First-principles data

Task: estimate the harmonic transition-state theory on optB88-vdW//rev-vdW-DF2 result for TaI5(ads) → TaI4(ads) + I(ads) on Al-terminated Al3Ta(110) at an I precoverage of 5.7 nm⁻² (periodic surface cell of 1.4 square nanometres) (remark: the same calculation in rev-vdW-DF2 missed its lab check on clean surfaces' barriers; the layer rearranges into a higher form than its reference, and a lower one may exist; no saddle was found on the path; may be too fast, as any rise to the separated fragments isn't counted).
Answer: log10 of the rate constant of the forward reaction in s⁻¹ at 200 °C 7.3, log10 of the rate constant of the forward reaction in s⁻¹ at 300 °C 8.5 and log10 of the rate constant of the forward reaction in s⁻¹ at 400 °C 9.3